Crystal  Space group  System  Theory  Remark  Result
Y2Sc6O  #225  Hf atom occupying an Y lattice site (Hf_Y), 1 in 8  r²SCAN  -  density of states within about 0.4 eV of the Fermi energy 1.423 states/eV per atom
Ti2TaZn6  #191  neutral Ta antisite on the Zn site (Ta_Zn), 27-atom cell, from the pure elements  LDA  doubtful: it includes the strain energy of another functional's geometry  defect formation enthalpy ΔH_f 1.16 eV